Within DFT (PBEsol), SrAg2Se2 (P-3m1) is found to have a min. optical phonon freq. at Γ (imag. as negative) of 49.73 cm⁻¹.
trigonal InGa5P5Sb (#156) (-1.2% isotropic strain within the (0001) plane) was studied in DFT (PBEsol), where its min. optical phonon freq. at Γ (imag. as negative) equals 34.01 cm⁻¹.
Within DFT (PBEsol), ZnO (P3m1) is found to have a min. optical phonon freq. at Γ (imag. as negative) of 55.18 cm⁻¹.
Within PET-OMAD-S (machine-learned potential), trigonal Pb3Sn3S2Se4 (#164) (uniaxially strained by +1.5% along [1-100]) is found to have a min. optical phonon freq. at Γ (imag. as negative) of 25.79 cm⁻¹.
Within r2SCAN+D3(BJ), RbAgH2I4 (I222) is found to have a min. optical phonon freq. at Γ (imag. as negative) of 18.67 cm⁻¹, a mean high-frequency relative permittivity of 3.873 and a zero-frequency electronic refractive index (directional average) of 1.968.
Within r2SCAN+D3(BJ)-ATM, BaAu2O4 (I41/a) (+2.4% uniaxial strain along [001]) is found to have a min. optical phonon freq. at Γ (imag. as negative) of 88.37 cm⁻¹, a mean high-frequency relative permittivity of 5.984 and a zero-frequency electronic refractive index (directional average) of 2.446.
rhombohedral NaAg2ScCl6 (#148) (uniaxially strained by -1% along [1-100]) was studied in r2SCAN meta-GGA, where its min. optical phonon freq. at Γ (imag. as negative) equals 33.61 cm⁻¹, its mean high-frequency relative permittivity equals 3.450 and its zero-frequency electronic refractive index (directional average) equals 1.857.
AgCdIrH6 (F-43m) was studied in r2SCAN meta-GGA, where its min. optical phonon freq. at Γ (imag. as negative) equals -349.7 cm⁻¹.